DFT results

La₄SnSe₂S [#139] by HSE06 -> calculated band gap Eg 0.00 eV
MgTiIrAl [#216], ε_biax = +2.4% in the (001) plane by r2SCAN0 -> calculated band gap Eg 2.29 eV
AuCNS [#160] by HSE06 -> calculated band gap Eg 2.02 eV
RbGaH₄ [#216] by PBE0 -> calculated band gap Eg 6.64 eV
chalcopyrite ZnSiP₂, +1.5% biaxial strain in (001), no Poisson relaxation by PBEsol+D3(BJ) -> calculated band gap Eg 1.16 eV; vs expt.: unstrained ZnSiP2 (chalcopyrite, I-42d): band gap = 2.1 eV
NbMoIr₂Al₄ [#115] by HSE06 -> calculated band gap Eg 0.00 eV
CsAgPo [#129], ε_biax = +1% in the (001) plane by PBEsol -> calculated band gap Eg 0.34 eV
Au₃TlTiS₄ [#215] by r2SCAN+SOC -> calculated band gap Eg 0.80 eV
ScZnPO [R-3m] by r2SCAN -> calculated band gap Eg 0.79 eV
BrF₅ [#36] by HSE06+D3(BJ) -> calculated band gap Eg 5.79 eV
RbZnP [#194] by r2SCAN -> calculated band gap Eg 1.11 eV
Sn₂PtS₆ [#162] by OFR2 -> calculated band gap Eg 1.58 eV
Ag₂ZnCl₄ [#121] by HISS+SOC -> calculated band gap Eg 4.58 eV
ordered HgSe₀.₅Te₀.₅ [#122] by HSE06 -> calculated band gap Eg 0.00 eV
SnSiGe2 [P3m1] by HSE12s -> calculated band gap Eg 0.00 eV
ordered WSe₀.₅STe₀.₅ [#8], -0.5% axial strain in the [001] direction by HSE06 -> calculated band gap Eg 0.94 eV